First-principles data

## CdMnTi$_2$C (P4/mmm)
DFT (PBEsol) results
bulk elastic modulus: 182 GPa